- bare Co(0001) versus amorphous SiO2 with 4.1 OH per nm², initial uptake of HfCl4 after the inhibitor ethanol (100 Pa; a layer with a one-molecule gap in each cell wherever it stays), precursor at 10 Pa: transition-state theory on r2SCAN+rVV10 (no better than guessing on published processes) (remark: this method missed its lab check on sticking probabilities; first steps on ideal surfaces, not a film's selectivity; one patch of a glass that a learned potential made; the slab has a lower form; this approach missed its lab check on selectivity; uptake on Co(0001) is rough) decadic logarithm of the uptake rate ratio r(Co(0001))/r(SiO2) at 250 °C -4.6